Within HSE06, Sc<sub>4</sub>RuCu<sub>2</sub>Zn (R-3m) is found to have a volume of 17.5 Å³/atom.